Computed values

formula & system & method & remark & aluminum 2p chemical shift excluding final-state screening, referred to the average photoemission line inside the amorphous Al$_{2}$O$_{3}$ film without the defect [eV] \\
\hline
amorphous ZrO$_{2}$ film on amorphous Al$_{2}$O$_{3}$ & Al atom (bonded to 4 O at 1.76 to 1.95 Å and 1 Zr at 3.20 Å; 1.8 Å from the defect's centre; 1.0 Å into the amorphous Al2O3 from the interface) at an O vacancy (charge +1; spin moment 1 μB; 0.5 Å into the amorphous Al2O3 from the interface) in a stack & PBEsol ΔSCF on HSE06 geometries & atoms' shifts narrowly missed their lab check; one small model of the interface; the frozen core made Al's shifts 12% off in test molecules & 0.04 \\